Computed values

We ran r²SCAN+U on Ba₂MnSnO₆ (Fm3̄m) and found that its net magnetic moment μ is 0.00 Bohr magnetons per atom. When HgSnBrCl (Pm) is calculated with r²SCAN+rVV10, the hole effective mass at 16° from the c axis is 0.43 m_e, the mh* (∥ b) is 1.3 m_e and the mh at 16° to the (100) plane normal is 2.0 m_e. When Ta₄VTe₄ (Pbam) is calculated with r²SCAN+rVV10, the net magnetic moment μ is 0.04 Bohr magnetons per atom. We ran DFT-r2SCAN on BaMg₂Sn₂ (I4/mmm) and found that its volume-specific absorption cross-section σ_abs/V of a small sphere in H₂O (400–700 nm) is 12 μm²/μm³ and its volume-specific absorption cross-section σ_abs/V of a small sphere in H₂O (700–1350 nm) is 3.0 μm²/μm³.